## Ga$_3$InS$_2$Te$_4$ (space group P1)
r2SCAN meta-GGA results
conduction-band effective mass: 0.26 m_e

## Cl$_6$LiNa$_2$Rh (space group R3)
r2SCAN meta-GGA results
remark: doubtful
conduction-band effective mass: 4.43 m_e

## PbCd4Se5 (space group Imm2)
GLLB-SC results
conduction-band effective mass: 0.63 m_e

## BaSr2CoSi2O8 (space group P-3m1)
r2SCAN meta-GGA results
remark: doubtful
conduction-band effective mass: 2.73 m_e

## AlIn3Ga2As2P4 (space group C2)
GGA-PBEsol results
conduction-band effective mass: 0.07 m_e

## CuGaTeS (space group Cc)
r2SCAN meta-GGA results
conduction-band effective mass: 0.12 m_e

## Al$_7$As$_4$P$_2$Sb (space group R3m)
r2SCAN meta-GGA results
conduction-band effective mass: 0.33 m_e

## half-Heusler IrSbTi
WC results
conduction-band effective mass: 0.63 m_e

## Al$_2$HgSe$_2$ (space group R$\bar{3}$m)
mBEEF results
conduction-band effective mass: 0.48 m_e

## AgPb$_2$S$_4$Y (space group P2/m)
r2SCAN+rVV10+SOC results
remark: doubtful
conduction-band effective mass: 0.38 m_e

## NaZnAsO$_4$ (sodium zinc arsenate) (space group I$\bar{4}$)
r2SCAN meta-GGA results
conduction-band effective mass: 0.43 m_e

## In2Te5 (space group I4/m)
TASK results
remark: doubtful
conduction-band effective mass: 0.34 m_e

## PRb$_3$Se$_4$ (space group I$\bar{4}$3m)
r2SCAN meta-GGA results
conduction-band effective mass: 0.78 m_e

## Ba2ScAuO6 (space group Fm-3m)
r2SCAN meta-GGA results
remark: doubtful
conduction-band effective mass: 0.55 m_e

## Ba$_2$H$_4$Pt (space group I4/mmm)
GGA-PBEsol results
conduction-band effective mass: 0.49 m_e

## Ca3SnPb2Te6 (space group C2/m)
GGA-PBEsol results
conduction-band effective mass: 0.12 m_e

## CsF$_4$NaRb$_2$ (space group Imm2)
SG4 results
conduction-band effective mass: 0.50 m_e

## BrCdCl$_5$Fr$_2$Mn (space group Cm)
r2SCAN+rVV10 results
conduction-band effective mass: 0.80 m_e

## AcBrS (space group P4/nmm)
vdW-DF2 results
conduction-band effective mass: 0.66 m_e

## AgBSe$_2$ (space group Cc)
r2SCAN+D3(BJ) results
conduction-band effective mass: 0.64 m_e

## AcCsTe$_2$ (space group P6$_3$/mmc)
GGA-PBEsol results
conduction-band effective mass: 0.48 m_e

## AsCoS$_4$ (space group C2/m)
HSE06 hybrid DFT results
conduction-band effective mass: 1.06 m_e

## Br$_3$ClKPdRb (space group Pm)
vdW-DF2 results
conduction-band effective mass: 0.81 m_e

## Au4Se4Br3F (space group P1)
r2SCAN meta-GGA results
conduction-band effective mass: 0.39 m_e

## Br$_4$IIn$_4$Tl (space group Imm2)
HSE06 hybrid DFT results
remark: doubtful
conduction-band effective mass: 0.30 m_e

## AgCuSe$_4$SiZn (space group I$\bar{4}$)
HSE12 results
conduction-band effective mass: 0.16 m_e

## In$_2$Li$_2$SSe$_4$Zn (space group Cm)
HSE12s+SOC results
conduction-band effective mass: 0.21 m_e

## CsI$_2$N$_6$Rb$_3$ (space group P4)
GGA-PBEsol results
conduction-band effective mass: 0.65 m_e

## CdPb$_4$Se$_2$Te$_3$ (space group C2/m)
BEEF-vdW results
conduction-band effective mass: 0.19 m_e

## PbRb$_2$Sb$_2$ (space group Ibam)
r2SCAN meta-GGA results
conduction-band effective mass: 1.31 m_e

## Cd$_2$MnSe$_3$ (space group P6$_3$mc)
HISS results
remark: not the ground state
conduction-band effective mass: 0.14 m_e

## CaCd$_2$Na$_2$Te$_4$ (space group C2/m)
PBEsol+D3 results
conduction-band effective mass: 0.17 m_e